Computed values

## PtTe2 monolayer contacted by Mo(110)
r²SCAN+rVV10 with HSE06 band edges results
remark: this method failed a lab check: a barrier's change between two contacts, against spectra
electron barrier: 1.01 eV
hole barrier: -0.362 eV

## tetragonal V3B2(110)/rhombohedral BaSnF6(01-12) contact
r²SCAN+rVV10 with HSE06 band edges results
remark: this method failed a lab check: a barrier's change between two metals on one substrate
electron barrier: 1.07 eV
hole barrier: 6.68 eV

## Pm-3m LaPd3(110) on Ama2 Sr2GeSe4(010)
r²SCAN+rVV10 with HSE06 band edges results
remark: this method failed a lab check: a barrier's change between two metals on one substrate
electron barrier: 1.01 eV
hole barrier: 1.63 eV

## body-centered tetragonal In(110)/orthorhombic AlTaO4(010) contact
r²SCAN+rVV10 with HSE06 band edges results
remark: this method failed a lab check: a barrier's change between two metals on one substrate
electron barrier: 1.17 eV
hole barrier: 3.81 eV